DFT results

Crystal, System, Theory, Remark, net Bader charge on the Cr atom [e], net Bader charge of all ligands [e], Outward movement of the Cr atom [angstrom], Smallest bond length linking the chromium atom to the surface [angstrom], Number of unbroken bonds between the Cr atom and the surface
(01-12) CrF3 at the fivefold site, "top Cr atom (originally bonded to 5 F) carrying 3 hfac (the surface has 3 F fewer), 1.27 nm² cell", r2SCAN+rVV10, a state may be metastable; crowded by its periodic images, 2.06, -1.98, 1.39, 1.91, 3